Simulation summary

According to r2SCAN meta-GGA, TbAl2 [Fd-3m] has an unscreened Drude plasma energy of 3.62 eV, a lowest-energy plasmon of 14.66 eV, a solar absorptance at zero transmittance of 41 %, a light transmittance τ_v of a 10 nm layer of 15 % and an average interband contribution to Im(ε) in the 800–2500 nm range of 33.
According to r2SCAN meta-GGA, NdNi2As2 [I4/mmm] has an unscreened Drude plasma energy of 4.43 eV, a smallest principal Drude plasma energy ħω_p of 4.16 eV, a lowest-energy plasmon of 17.19 eV, a −Re(ε)/Im(ε) at a wavelength of 633 nm of 0.19, a solar absorptance at zero transmittance of 45 % and a light transmittance τ_v of a 10 nm layer of 35 %.
According to r2SCAN meta-GGA, Au7Zn2Al [P3m1] has an unscreened Drude plasma energy of 7.54 eV, a smallest principal Drude plasma energy ħω_p of 6.80 eV, a −Re(ε)/Im(ε) at a wavelength of 633 nm of 3.4, a solar absorptance at zero transmittance of 15 %, a light transmittance τ_v of a 10 nm layer of 40 % and a spectral extent of optical hyperbolicity of 0.00 eV.
At the r2SCAN meta-GGA level, Ta2NbZn [P4/mmm] shows an unscreened Drude plasma energy of 5.07 eV, a smallest principal Drude plasma energy ħω_p of 4.76 eV, a lowest-energy plasmon of 20.00 eV, a −Re(ε)/Im(ε) at a wavelength of 633 nm of 0.09, a solar absorptance at zero transmittance of 39 % and a light transmittance τ_v of a 10 nm layer of 18 %.
At the r2SCAN meta-GGA level, ZrIr4Sn6 [I-42m] shows an unscreened Drude plasma energy of 2.88 eV, a smallest principal Drude plasma energy ħω_p of 2.37 eV, a lowest-energy plasmon of 15.96 eV, a solar absorptance at zero transmittance of 54 %, a light transmittance τ_v of a 10 nm layer of 31 % and a spectral extent of optical hyperbolicity of 0.00 eV.
At the r2SCAN meta-GGA level, LaYZnIn [F-43m] shows an unscreened Drude plasma energy of 3.22 eV, a lowest-energy plasmon of 11.93 eV, a solar absorptance at zero transmittance of 43 %, a light transmittance τ_v of a 10 nm layer of 20 % and an average interband contribution to Im(ε) in the 800–2500 nm range of 30.
At the r2SCAN meta-GGA level, Mg2Pt4Zn3 [C2/m] shows an unscreened Drude plasma energy of 5.98 eV, a smallest principal Drude plasma energy ħω_p of 4.76 eV, a lowest-energy plasmon of 15.92 eV, a −Re(ε)/Im(ε) at a wavelength of 633 nm of 0.42, a solar absorptance at zero transmittance of 33 % and a light transmittance τ_v of a 10 nm layer of 28 %.
According to r2SCAN meta-GGA, AgIn4Ga [I4/mcm] has an unscreened Drude plasma energy of 6.37 eV, a smallest principal Drude plasma energy ħω_p of 6.11 eV, a lowest-energy plasmon of 11.30 eV, a −Re(ε)/Im(ε) at a wavelength of 633 nm of 1.5, a solar absorptance at zero transmittance of 15 % and a light transmittance τ_v of a 10 nm layer of 13 %.
According to r2SCAN meta-GGA, Y3Al4Ge2 [C2/m] has an unscreened Drude plasma energy of 3.60 eV, a smallest principal Drude plasma energy ħω_p of 3.08 eV, a lowest-energy plasmon of 14.72 eV, a −Re(ε)/Im(ε) at a wavelength of 633 nm of 0.02, a solar absorptance at zero transmittance of 45 % and a light transmittance τ_v of a 10 nm layer of 22 %.
According to r2SCAN meta-GGA, LuZn3 [Pnma] has an unscreened Drude plasma energy of 4.18 eV, a smallest principal Drude plasma energy ħω_p of 3.40 eV, a lowest-energy plasmon of 13.90 eV, a −Re(ε)/Im(ε) at a wavelength of 633 nm of 0.26, a solar absorptance at zero transmittance of 38 % and a light transmittance τ_v of a 10 nm layer of 22 %.
At the r2SCAN meta-GGA level, Ca2ScPt7As3 [I-4m2] shows an unscreened Drude plasma energy of 2.54 eV, a smallest principal Drude plasma energy ħω_p of 2.11 eV, a lowest-energy plasmon of 13.63 eV, a −Re(ε)/Im(ε) at a wavelength of 633 nm of 0.10, a solar absorptance at zero transmittance of 44 % and a light transmittance τ_v of a 10 nm layer of 23 %.
At the r2SCAN meta-GGA level, Sr2PdPtIn4 [Amm2] shows an unscreened Drude plasma energy of 4.24 eV, a smallest principal Drude plasma energy ħω_p of 3.56 eV, a lowest-energy plasmon of 11.06 eV, a −Re(ε)/Im(ε) at a wavelength of 633 nm of 0.10, a solar absorptance at zero transmittance of 40 % and a light transmittance τ_v of a 10 nm layer of 28 %.
According to r2SCAN meta-GGA, Y3MgPd2 [P4/mmm] has an unscreened Drude plasma energy of 4.45 eV, a smallest principal Drude plasma energy ħω_p of 3.63 eV, a lowest-energy plasmon of 11.23 eV, a −Re(ε)/Im(ε) at a wavelength of 633 nm of 0.52, a solar absorptance at zero transmittance of 40 % and a light transmittance τ_v of a 10 nm layer of 42 %.
At the r2SCAN meta-GGA level, Ba2Au4Ga3Bi [P-4m2] shows an unscreened Drude plasma energy of 3.71 eV, a smallest principal Drude plasma energy ħω_p of 2.43 eV, a lowest-energy plasmon of 10.84 eV, a −Re(ε)/Im(ε) at a wavelength of 633 nm of 0.44, a solar absorptance at zero transmittance of 37 % and a light transmittance τ_v of a 10 nm layer of 26 %.
At the r2SCAN meta-GGA level, La2YHfN4 [P2/m] shows an unscreened Drude plasma energy of 4.31 eV, a smallest principal Drude plasma energy ħω_p of 4.18 eV, a lowest-energy plasmon of 1.50 eV, an energy width of the transparent range above the plasmon of 0.35 eV, a solar absorptance at zero transmittance of 59 % and a light transmittance τ_v of a 10 nm layer of 69 %.
According to r2SCAN meta-GGA, Cu3Zn4 [P63/m] has an unscreened Drude plasma energy of 8.38 eV, a smallest principal Drude plasma energy ħω_p of 7.87 eV, a lowest-energy plasmon of 12.04 eV, a −Re(ε)/Im(ε) at a wavelength of 633 nm of 3.0, a solar absorptance at zero transmittance of 20 % and a light transmittance τ_v of a 10 nm layer of 51 %.
At the r2SCAN+U level, Cu3Ru4O12 [Im-3] shows an unscreened Drude plasma energy of 3.04 eV, a lowest-energy plasmon of 1.05 eV, an energy width of the transparent range above the plasmon of 0.00 eV, a solar absorptance at zero transmittance of 66 %, a light transmittance τ_v of a 10 nm layer of 48 % and an average interband contribution to Im(ε) in the 800–2500 nm range of 3.4.
At the r2SCAN meta-GGA level, Zr2NiP [P21/m] shows an unscreened Drude plasma energy of 3.10 eV, a smallest principal Drude plasma energy ħω_p of 2.02 eV, a lowest-energy plasmon of 18.09 eV, a solar absorptance at zero transmittance of 49 %, a light transmittance τ_v of a 10 nm layer of 32 % and a spectral extent of optical hyperbolicity of 0.00 eV.
According to r2SCAN+rVV10, BaPdAs [I41md] has an unscreened Drude plasma energy of 3.12 eV, a smallest principal Drude plasma energy ħω_p of 2.43 eV, a lowest-energy plasmon of 10.25 eV, a solar absorptance at zero transmittance of 58 %, a light transmittance τ_v of a 10 nm layer of 52 % and a spectral extent of optical hyperbolicity of 0.01 eV.
At the r2SCAN meta-GGA level, La6CoRuIn2 [Fm-3m] shows an unscreened Drude plasma energy of 3.58 eV, a lowest-energy plasmon of 10.35 eV, a −Re(ε)/Im(ε) at a wavelength of 633 nm of 0.16, a solar absorptance at zero transmittance of 41 %, a light transmittance τ_v of a 10 nm layer of 27 % and an average interband contribution to Im(ε) in the 800–2500 nm range of 41.
According to r2SCAN meta-GGA, LaGa4 [Imma] has an unscreened Drude plasma energy of 4.70 eV, a smallest principal Drude plasma energy ħω_p of 4.18 eV, a lowest-energy plasmon of 13.44 eV, a −Re(ε)/Im(ε) at a wavelength of 633 nm of 0.63, a solar absorptance at zero transmittance of 27 % and a light transmittance τ_v of a 10 nm layer of 15 %.
According to r2SCAN meta-GGA, Nb8Al [Fmmm] has an unscreened Drude plasma energy of 3.71 eV, a smallest principal Drude plasma energy ħω_p of 3.22 eV, a lowest-energy plasmon of 20.53 eV, a −Re(ε)/Im(ε) at a wavelength of 633 nm of 0.52, a solar absorptance at zero transmittance of 31 % and a light transmittance τ_v of a 10 nm layer of 22 %.
At the r2SCAN meta-GGA level, MgRuRhSn [F-43m] shows an unscreened Drude plasma energy of 5.59 eV, a lowest-energy plasmon of 18.05 eV, a solar absorptance at zero transmittance of 46 %, a light transmittance τ_v of a 10 nm layer of 29 % and an average interband contribution to Im(ε) in the 800–2500 nm range of 11.
According to r2SCAN meta-GGA, Ba2Au4Sn3Sb [P-4m2] has an unscreened Drude plasma energy of 4.23 eV, a smallest principal Drude plasma energy ħω_p of 2.56 eV, a lowest-energy plasmon of 10.93 eV, a −Re(ε)/Im(ε) at a wavelength of 633 nm of 0.26, a solar absorptance at zero transmittance of 39 % and a light transmittance τ_v of a 10 nm layer of 34 %.